Calculated properties

BaGa4O7 in Pmn21, Zn substituting for Ga (site 2 of 2), 1 in 16 by r2SCAN meta-GGA -> substitution energy E_sub 3.34 eV
monoclinic CsSbF₄ (cesium tetrafluoroantimonate) in C2, #5, (100) facet, d_slab = 11.3 Å by DFT (PBEsol) -> computed Eg (direct) 4.347 eV
tetragonal Pt₂Rh₂TiScMg₂ in P-42m, #111 by r2SCAN meta-GGA -> E_form -0.92 eV per atom
monoclinic V₂Se₃ in P2₁/m, #11 by DFT (PBEsol) -> length of lattice vector a 6.254 angstrom, b 3.268 angstrom, c 8.636 angstrom, density ρ 6.570 g/cm3, mean NN distance 2.417 angstrom, conventional unit cell angle β 104.0 degrees